Calculated properties

AuNiO2 (P-4m2) by WC => N(E) within ~0.2 eV of EF 0.683 states/eV per atom